At the r²SCAN+D3(BJ) level, SnGeSe₄ [C2/m, monoclinic] (ε_biax = +1.5% in the (100) plane, all other strains zero) shows a lowest optical phonon at the zone centre (negative if imaginary) of 69.52 cm⁻¹.
According to HSE, InAl3P3Sb [Pmm2] has a lowest optical phonon at the zone centre (negative if imaginary) of 67.16 cm⁻¹.
At the GFN1-xTB (tight binding) level, SbGa2Al3As6 [P3m1] shows a lowest optical phonon at the zone centre (negative if imaginary) of -39.93 cm⁻¹.
According to GGA-PBEsol, BaTiNb₂O₈ [P3̄m1, trigonal] ([112̄0] axis strained uniaxially by -1.5%) has a lowest optical phonon at the zone centre (negative if imaginary) of -43.42 cm⁻¹, a mean electronic relative permittivity of 4.239 and a long-wavelength refractive index (mean over directions) of 2.059.
At the r²SCAN+D3(BJ) level, monoclinic GaTe [C2/m] (+4.5% uniaxial strain along [010]) shows a lowest optical phonon at the zone centre (negative if imaginary) of 40.16 cm⁻¹.
At the SevenNet-l3i5 (machine-learned potential) level, Cu₅ZnSe [P4/mmm, tetragonal] shows a lowest optical phonon at the zone centre (negative if imaginary) of 77.24 cm⁻¹.
According to MACE-MPA-0 (machine-learned potential), LaYMn₂Ru₂P₄ [C222, orthorhombic] has a lowest optical phonon at the zone centre (negative if imaginary) of 77.72 cm⁻¹.
At the r²SCAN level, TiAgBr6 [P-1] shows a lowest optical phonon at the zone centre (negative if imaginary) of 43.68 cm⁻¹.
At the r²SCAN level, c-titanium disulfide ((110) in-plane biaxial strain of -2.25%) (remark: doubtful: differences from other cells or methods may come from unequal k-meshes, smearings or other settings) shows a lowest optical phonon at the zone centre (negative if imaginary) of -52.50 cm⁻¹.
At the r²SCAN level, Ba2CrVSO5 [I4mm] (on the lattice of Ba2CrNbSO5) shows a lowest optical phonon at the zone centre (negative if imaginary) of -267.5 cm⁻¹.
At the rVV10 level, Sn₂TiS₃Se₃ [P3m1, trigonal] (pressure: 2 GPa) shows a lowest optical phonon at the zone centre (negative if imaginary) of 26.57 cm⁻¹.
At the GGA-PBEsol level, MgHg₄S₄Se [R3m, rhombohedral] ((0001) in-plane biaxial strain of -1.6%) shows a lowest optical phonon at the zone centre (negative if imaginary) of 18.59 cm⁻¹.
According to HSE, CsCl-type iron monosilicide (ε_biax = +2% in the (111) plane, all other strains zero) has a lowest optical phonon at the zone centre (negative if imaginary) of 274.5 cm⁻¹.
According to GGA-PBEsol, Sr₂AsI [R3̄m, rhombohedral] ([11̄00] axis strained uniaxially by +1.5%) has a lowest optical phonon at the zone centre (negative if imaginary) of 57.31 cm⁻¹.
At the GGA-PBEsol level, iron palladium [I4₁/amd, tetragonal] ((001) in-plane biaxial strain of +0.5%) shows a lowest optical phonon at the zone centre (negative if imaginary) of 165.8 cm⁻¹.
At the rev-vdW-DF2 level, CaPdTe [P6̄m2, hexagonal] shows a lowest optical phonon at the zone centre (negative if imaginary) of 22.13 cm⁻¹.
According to GGA-PBEsol, TaMoVCrC₂ [P4mm, tetragonal] (under uniaxial strain of +2% in the [110] direction, other dimensions fixed) has a lowest optical phonon at the zone centre (negative if imaginary) of 139.4 cm⁻¹.
According to GGA-PBEsol, SrBiS₂Cl [C2/m, monoclinic] (keeping the CaBiS₂Cl lattice) has a lowest optical phonon at the zone centre (negative if imaginary) of 27.06 cm⁻¹, a mean electronic relative permittivity of 6.210 and a long-wavelength refractive index (mean over directions) of 2.492.
At the MACE-MPA-0+D3(BJ) (machine-learned potential) level, AuH₄WNS₄ [I4̄, tetragonal] (keeping the AgH₄WNS₄ lattice) shows a lowest optical phonon at the zone centre (negative if imaginary) of -139.0 cm⁻¹.
At the GGA-PBEsol level, MgNb2O6 [C2/m] (on the lattice of MgV2O6) shows a lowest optical phonon at the zone centre (negative if imaginary) of 107.5 cm⁻¹.
According to GGA-PBEsol, Hf2ZrVN4 [P3m1] has a lowest optical phonon at the zone centre (negative if imaginary) of 95.30 cm⁻¹, a resistivity from phonons at 300 K (in the basal plane) of 104.3 μΩ cm, a resistivity from phonons at 300 K (along c) of 36.74 μΩ cm, an electron-phonon coupling constant λ of 0.695 and an electrons' mean free path at 300 K of 2.473 nm.
According to GGA-PBEsol, TiPdNiGa [F4̄3m, cubic] has a lowest optical phonon at the zone centre (negative if imaginary) of 88.50 cm⁻¹.
At the r²SCAN level, Al3TiRh4 [P4/mmm] (on the lattice of Mg3TiRh4) shows a lowest optical phonon at the zone centre (negative if imaginary) of 112.8 cm⁻¹.
At the GGA-PBEsol level, ScNbAs [P4/nmm] shows a lowest optical phonon at the zone centre (negative if imaginary) of 132.6 cm⁻¹.